r²SCAN gives one F atom replacing one O atom in a-InGaZnO<sub>4</sub> at a reduced density of 4.75 g/cm³ (charge +1, as a fluoride ion, with F bonded to Ga at 1.89 Å, In at 2.24 Å) (remark: a learned potential made the glass) a highest defect-mode frequency in the harmonic, fixed-host approximation of 436 cm^-1 and a Bader charge q<sub>Bader</sub> of that F of -0.80 e.